## bare Mo(110) versus amorphous HfO2 with 6.7 OH per nm², initial uptake of MoCl5 after the inhibitor pyridine (100 Pa; a layer with a one-molecule gap in each cell wherever it stays), precursor at 10 Pa
transition-state theory on optB88-vdW//r2SCAN+rVV10 (no better than guessing on published processes) results
remark: r2SCAN+rVV10 missed its lab check on sticking probabilities; first steps on ideal surfaces, not a film's selectivity; one patch of a glass that a learned potential made; this approach missed its lab check on selectivity; uptake on HfO2 may be too high; uptake on Mo(110) may be too high
log10 of the ratio of the uptake rate on Mo(110) to that on HfO<sub>2</sub> at 250 °C: 0.0
log10 of the ratio of the uptake rate on Mo(110) to that on HfO<sub>2</sub> at 400 °C: -0.1